DFT results

Compound; Symmetry; System; Method; Density of states at the Fermi level [states/(eV atom)]
Cu; Fm-3m, No. 225; substrate-free layer, 4.95 nm thick, parallel to the (111) plane, 24 monolayers; DFT (r2SCAN); 0.286
cobalt silicide CoSi2; Fm-3m, No. 225; substrate-free layer, 4.91 nm thick, parallel to the (111) plane, 48 atomic planes, both surfaces ending in Si 0.77 Å above the adjacent Co plane as cut; DFT (r2SCAN); 0.378